Simulation summary

Crystal	Case	Theory	Remark	log10 uptake rate on Ru(0001) minus log10 uptake rate on SiO2 at 250 °C	log10 uptake rate on Ru(0001) minus log10 uptake rate on SiO2 at 350 °C
bare Ru(0001) versus amorphous SiO2 with 4.1 OH per nm²	initial uptake of bis(acetylacetonato)dicarbonylruthenium after the inhibitor aniline (100 Pa; a full layer wherever it stays), precursor at 10 Pa	transition-state theory on r2SCAN+rVV10 (no better than guessing on published processes)	this method missed its lab check on sticking probabilities; first steps on ideal surfaces, not a film's selectivity; one patch of a glass that a learned potential made; the slab has a lower form; this approach missed its lab check on selectivity; uptake on Ru(0001) may be too high; uptake on SiO2 is rough	11.9	10.4